First-principles data

Task: estimate the DD-RSH-CAM result for Al substituting for C (Al_C) in silicon carbodiimide nitride (Aea2, No. 41) (remark: this method missed its lab check).
Answer: charge-state transition level (+/3+) referenced to the VBM 2.11 eV, charge-state transition level (+/3+) under the CBM 5.36 eV, charge-state transition level (0/+) referenced to the VBM 2.45 eV, donor ionization energy (0/+) 5.02 eV, acceptor ionization energy (-/0) 3.16 eV and charge-state transition level (-/0) under the CBM 4.31 eV

Q: What does rev-vdW-DF2 give for Cl on Se's site beside Cl on Se's site in the same plane in free-standing monolayer 2H-WSe2 (remark: such values missed their lab check)?
A: The acceptor ionization energy (-/0) is 1.57 eV, the charge-state transition level (-/0) under the CBM is 0.03 eV and the (0/-1) charge transition level relative to the vacuum level is -3.75 eV.

Task: estimate the DFT (r2SCAN) result for F on O's site in α-quartz SiO2 (P3221) (net spin 1 μB at charge 0 and 0 μB at charge -1, in a metastable form at charge -1) (remark: one charge is never the lowest (negative U); this method missed its lab check).
Answer: acceptor ionization energy (-/0) 5.21 eV and charge-state transition level (-/0) under the CBM 1.40 eV

Task: estimate the DD-RSH-CAM result for Cl substituting for S (Cl_S) in tungstenite (tungsten(IV) sulfide) (P63/mmc, No. 194) (remark: this method missed its lab check).
Answer: charge-state transition level (0/+) referenced to the VBM 1.08 eV and donor ionization energy (0/+) 0.54 eV

Q: What does DD-RSH-CAM give for a Ru interstitial defect (Ru_i) in rhombohedral yttrium oxide fluoride (remark: a lower state may be missing; less sure for a partly filled d or f shell; the host's gap may be too wide; this method missed its lab check)?
A: The charge-state transition level (2+/3+) referenced to the VBM is 3.14 eV, the charge-state transition level (2+/3+) under the CBM is 5.38 eV, the charge-state transition level (+/2+) referenced to the VBM is 5.17 eV, the charge-state transition level (+/2+) under the CBM is 3.36 eV, the charge-state transition level (0/+) referenced to the VBM is 5.87 eV and the donor ionization energy (0/+) is 2.66 eV.

Q: What does G0W0 from r2SCAN + r2SCAN relaxation energies give for Sr substituting for C (Sr_C) in 3C-carborundum (F-43m, No. 216) (remark: not converged with the cell's size; an unsure finite-size correction; not checked against measurements)?
A: The charge-state transition level (2+/3+) referenced to the VBM is 1.03 eV.

Q: What does DD-RSH-CAM give for a W interstitial defect (W_i) in o-hafnium dioxide (Pca21, No. 29) (remark: a lower state may be missing; spin-orbit coupling matters here, and is left out; less sure for a partly filled d or f shell; an unsure finite-size correction; this method missed its lab check)?
A: The charge-state transition level (5+/6+) referenced to the VBM is 2.10 eV and the charge-state transition level (5+/6+) under the CBM is 5.00 eV.

Task: estimate the r2SCAN+rVV10 result for the S_Mo defect in freestanding single-layer 2H-MoS2 at −2% biaxial strain (remark: such values missed their lab check).
Answer: charge-state transition level (2-/-) referenced to the VBM 2.47 eV, charge-state transition level (2-/-) under the CBM -0.44 eV and (-1/-2) charge transition level relative to the vacuum level -3.63 eV

Task: estimate the r2SCAN+rVV10 + spin-orbit coupling result for Te substituting for S in free-standing monolayer 1T-HfS2 (remark: depends on the cell's size; one charge is never the lowest in HSE06 (negative U); such values missed their lab check).
Answer: charge-state transition level (0/+) referenced to the VBM -0.04 eV, donor ionization energy (0/+) 1.60 eV and (+1/0) charge transition level relative to the vacuum level -6.68 eV

Task: estimate the DFT (r2SCAN) result for nitrogen incorporated in place of oxygen in a low-density amorphous InGaZnO4 network (mass density 5.53 g/cm³) (O site, d(Ga–O) = 1.81, 1.90 Å and d(In–O) = 2.14 Å in the defect-free cell) (remark: a learned potential made the glass; not checked against measurements, and a related check on crystals missed; one site in one model).
Answer: charge-state transition level (-/+) referenced to the VBM 0.55 eV

Task: estimate the DD-RSH-CAM result for Er substituting for Si (Er_Si) in β-trisilicon tetranitride (remark: this method missed its lab check; 4f levels left out).
Answer: acceptor ionization energy (-/0) 1.25 eV and charge-state transition level (-/0) under the CBM 5.63 eV

Task: estimate the HSE06 on r2SCAN geometries result for an extra In atom in amorphous SiOCN with 11% H (mean over cells' lowest sites) (remark: not checked against measurements; the glass is a bond-switching model; charge or spin leaves the guest in some cells).
Answer: charge-state transition level (+/2+) referenced to the VBM 0.05 eV

Task: estimate the DD-r2SCAN result for C on As's site next to a vacancy of As in zinc-blende AlAs (F-43m) (in its lowest form at each charge) (remark: not checked against measurements).
Answer: charge-state transition level (0/2+) referenced to the VBM 0.66 eV, pressure coefficient of the (+2/0) transition level relative to the valence band maximum -84 meV/GPa and pressure coefficient of the depth of the (+2/0) charge transition level below the conduction band edge 66 meV/GPa

Q: What does DD-RSH-CAM give for Re substituting for Al (Re_Al) in 2H-aluminium nitride (remark: spin-orbit coupling matters here, and is left out; less sure for a partly filled d or f shell; a charge may not be stable)?
A: The charge-state transition level (3-/2-) referenced to the VBM is 6.31 eV and the charge-state transition level (3-/2-) under the CBM is 0.09 eV.

Q: What does r2SCAN with HSE06 band edges give for Cu on Ga's site in beta-Ga2O3 (C2/m) (on the 4i site with 6 O neighbours at a mean 2.00 Å) (remark: less sure for a partly filled d or f shell; the host's gap may be too narrow; this method missed its lab check)?
A: The acceptor ionization energy (-/0) is 2.65 eV and the charge-state transition level (-/0) under the CBM is 1.54 eV.

Task: estimate the r2SCAN+rVV10 with HSE06 band edges result for a Mn interstitial defect (Mn_i) in hexagonal boron nitride (remark: a lower state may be missing; less sure for a partly filled d or f shell; the host's gap may be too narrow).
Answer: charge-state transition level (0/+) referenced to the VBM 3.30 eV, donor ionization energy (0/+) 2.21 eV, acceptor ionization energy (-/0) 5.15 eV and charge-state transition level (-/0) under the CBM 0.37 eV

Task: estimate the r2SCAN+rVV10 with HSE06 band edges result for H substituting for Te (H_Te) in alpha-germanium(II) telluride (R3m, No. 160) (remark: spin-orbit coupling matters here, and is left out; a charge may not be stable; this method missed its lab check).
Answer: charge-state transition level (-/+) referenced to the VBM 0.08 eV and charge-state transition level (-/+) under the CBM 0.64 eV

Q: What does r2SCAN with HSE06 band edges give for an As interstitial defect (As_i) in C-type dysprosium(III) oxide (remark: a lower state may be missing; the host's gap may be too narrow; 4f levels left out)?
A: The charge-state transition level (-/+) referenced to the VBM is 3.49 eV, the charge-state transition level (-/+) under the CBM is 1.96 eV, the charge-state transition level (3-/-) referenced to the VBM is 3.99 eV and the charge-state transition level (3-/-) under the CBM is 1.47 eV.

Task: estimate the DFT (r2SCAN) result for N_O in amorphous In-Zn oxide (In:Zn = 2:1) (site: O, original first shell: 3 In at 2.11/2.14/2.16 Å + 1 Zn at 2.39 Å) (remark: a learned potential made the glass; not checked against measurements, and a related check on crystals missed; one site in one model; in a larger cell the conduction band may take its electrons).
Answer: charge-state transition level (-/+) referenced to the VBM 1.05 eV

Q: What does r2SCAN with HSE06 band edges + a hydrogenic model with r2SCAN's band mass give for Si substituting for O (Si_O) in anatase titanium(IV) oxide (remark: a charge may not be stable; the host's gap is unsure)?
A: The charge-state transition level (3+/4+) referenced to the VBM is 3.56 eV and the charge-state transition level (3+/4+) under the CBM is 0.07 eV.

Task: estimate the DD-PBE0 on r2SCAN geometries result for Sb_i in amorphous SiO2 (lowest-energy site per supercell, averaged over supercells) (remark: not checked against measurements; a learned potential made the glass).
Answer: charge-state transition level (2+/3+) referenced to the VBM 3.09 eV, charge-state transition level (+/2+) referenced to the VBM 3.95 eV, charge-state transition level (0/+) referenced to the VBM 5.42 eV and acceptor ionization energy (-/0) 8.05 eV

Task: estimate the dielectric-dependent range-separated hybrid r2SCAN result for a missing Ge atom in free-standing puckered monolayer GeSe (remark: an unsure charge correction; a charge is only barely stable; such values missed their lab check).
Answer: charge-state transition level (0/2+) referenced to the VBM 0.02 eV, charge-state transition level (0/2+) under the CBM 2.63 eV and (+2/0) charge transition level relative to the vacuum level -5.49 eV

Task: estimate the hybrid DFT (HSE06) result for Mg substituting for B (Mg_B) in Al7BN8 (Cm, No. 8) (chemically ordered alloy) (remark: the host's gap may be too narrow; not checked against measurements).
Answer: acceptor ionization energy (-/0) 0.37 eV and charge-state transition level (-/0) under the CBM 4.68 eV

Task: estimate the DD-RSH-CAM result for a Ti interstitial defect (Ti_i) in cubic diamond (carbon) (remark: a lower state may be missing; not converged with the cell's size; less sure for a partly filled d or f shell; this method missed its lab check).
Answer: charge-state transition level (+/2+) referenced to the VBM 0.82 eV, charge-state transition level (+/2+) under the CBM 4.73 eV, charge-state transition level (0/+) referenced to the VBM 1.28 eV and donor ionization energy (0/+) 4.28 eV

Q: What does hybrid DFT (HSE06) give for interstitial B in GaAl7N8 (Cm) (an ordered alloy) (remark: a lower state may be missing; the host's gap may be too narrow; this method missed its lab check)?
A: The charge-state transition level (2+/3+) referenced to the VBM is 2.41 eV, the charge-state transition level (2+/3+) under the CBM is 2.82 eV, the charge-state transition level (+/2+) referenced to the VBM is 2.81 eV, the charge-state transition level (+/2+) under the CBM is 2.42 eV, the charge-state transition level (0/+) referenced to the VBM is 3.62 eV and the donor ionization energy (0/+) is 1.61 eV.

Q: What does G0W0 from r2SCAN + r2SCAN relaxation energies give for a B interstitial defect (B_i) in wurtzite beryllium monoxide (P63mc, No. 186) (remark: a lower state may be missing; the guest may have taken a host atom's site; an unsure finite-size correction; the host's gap may be too narrow; not converged with the cell's size; not checked against measurements)?
A: The charge-state transition level (+/3+) referenced to the VBM is 5.44 eV.

Q: What does hybrid DFT (HSE06) give for Co-for-Mo substitution in a freestanding 2H-phase MoSe2 monolayer (remark: such values missed their lab check)?
A: The charge-state transition level (+/2+) referenced to the VBM is -0.51 eV, the charge-state transition level (+/2+) under the CBM is 2.48 eV, the (+2/+1) charge transition level relative to the vacuum level is -6.23 eV, the charge-state transition level (0/+) referenced to the VBM is 0.41 eV, the donor ionization energy (0/+) is 1.57 eV and the (+1/0) charge transition level relative to the vacuum level is -5.32 eV.

Q: What does DD-RSH-CAM give for Sb substituting for Y (Sb_Y) in cubic yttrium(III) oxide (Wyckoff 8a site, 6-fold coordinated by O, mean neighbour distance 2.28 Å) (remark: the host's gap may be too wide)?
A: The charge-state transition level (0/2+) referenced to the VBM is 4.30 eV, the charge-state transition level (0/2+) under the CBM is 2.78 eV, the charge-state transition level (2-/0) referenced to the VBM is 5.63 eV and the charge-state transition level (2-/0) under the CBM is 1.45 eV.

Task: estimate the dielectric-dependent range-separated hybrid r2SCAN result for an adatom of Ni on free-standing monolayer PdSe2 (pentagonal) (remark: such values missed their lab check).
Answer: charge-state transition level (0/+) referenced to the VBM -0.01 eV, donor ionization energy (0/+) 2.81 eV, (+1/0) charge transition level relative to the vacuum level -6.31 eV, acceptor ionization energy (-/0) 2.00 eV, charge-state transition level (-/0) under the CBM 0.81 eV and (0/-1) charge transition level relative to the vacuum level -4.30 eV

Task: estimate the hybrid DFT (HSE06) result for Se adatom on a freestanding InSe monolayer (remark: the carrier is lower when delocalised; the same atoms are lower as another defect; such values missed their lab check).
Answer: acceptor ionization energy (-/0) 2.68 eV, charge-state transition level (-/0) under the CBM -0.41 eV and (0/-1) charge transition level relative to the vacuum level -3.76 eV

Q: What does dielectric-dependent range-separated hybrid r2SCAN give for intralayer Cr interstitial in free-standing monolayer 2H-MoTe2 (remark: such values missed their lab check)?
A: The charge-state transition level (+/2+) referenced to the VBM is -0.04 eV, the charge-state transition level (+/2+) under the CBM is 1.94 eV, the (+2/+1) charge transition level relative to the vacuum level is -5.44 eV, the charge-state transition level (0/+) referenced to the VBM is 0.68 eV, the donor ionization energy (0/+) is 1.23 eV and the (+1/0) charge transition level relative to the vacuum level is -4.72 eV.

Task: estimate the r2SCAN+rVV10 result for hydrogen adatom on free-standing single-layer 1T-SnSe2 (remark: a shallow level, mostly set by the cell's size; depends on the cell's size; such values missed their lab check).
Answer: charge-state transition level (0/+) referenced to the VBM 0.78 eV, donor ionization energy (0/+) 0.33 eV and (+1/0) charge transition level relative to the vacuum level -5.56 eV